monoclinic ordered Ge0.75Si0.25C in Pm, no. 6, neutral C-on-Ge antisite defect (1-fold site), 32 atoms/cell; LDA; N(E) within ~0.4 eV of E_F 0.233 states/eV per atom
BaSrMg12Zn8 in P-6m2; r²SCAN; V/N 21.5 Å3/atom